DFT results

Q: What does transition-state theory on rev-vdW-DF2//r2SCAN+rVV10 (no better than guessing on published processes) give for the initial uptake of SiHCl3 with no inhibitor on bare Si(100), with buckled dimers (p(2×2)) versus methylated amorphous SiO2 (a model of SiOCH), with 2.8 Si-CH3 and 1.4 OH per nm² (p_precursor = 10 Pa) (remark: this method missed its lab check on sticking probabilities; first steps on ideal surfaces, not a film's selectivity; one patch of a glass that a learned potential made; the slab may have a lower form; this approach missed its lab check on selectivity; uptake on SiOCH may be too high)?
A: The log10 uptake rate ratio (bare Si to SiOCH) at 400 °C is 5.5, the log10 uptake rate ratio (bare Si to SiOCH) at 500 °C is 4.9 and the log10 uptake rate ratio (bare Si to SiOCH) at 600 °C is 3.8.